DFT results

r²SCAN predicts that BaCaPdGa (space group R3m) has a N(E) within ~0.2 eV of E_F of 0.936 states/eV per atom, an isotropically averaged Drude plasma energy of 3.447 eV, a bare in-plane plasma frequency ω_p,ab of 3.718 eV, a ħω_p,c of 2.830 eV, a (ρλ)_avg over directions of 18.74 10⁻¹⁶ Ω m² and an in-plane ρλ product of 15.71 10⁻¹⁶ Ω m². r²SCAN+SOC predicts that orthorhombic Ga2InGe (space group Pmmm) (remark: doubtful: the k-mesh, or the interpolation on it, may be too coarse) has a N(E) within ~0.2 eV of E_F of 0.409 states/eV per atom and a mean Fermi velocity ⟨v_F⟩ of 9.572 10⁵ m/s. r²SCAN gives trigonal VNb3P4 (space group P3m1) a N(E) within ~0.2 eV of E_F of 0.629 states/eV per atom, a polycrystalline shear modulus in the Voigt-Reuss-Hill approximation of 93.52 GPa, a Young's modulus (Voigt–Reuss–Hill average) of 238.4 GPa, an elastic constant C11 of 263.2 GPa, an elastic constant C12 of 98.06 GPa and an elastic constant C13 of 152.0 GPa. TM gives orthorhombic PtTi2Si2 (space group Immm) a N(E) within ~0.2 eV of E_F of 0.677 states/eV per atom.